Calculated properties

C3H6WN2O6 in P21/m by rVV10 -> calculated band gap 3.2 eV
MnAg3F7 in Cm, No. 8 by DFT-PBEsol -> magnetic moment 0.3 μB per atom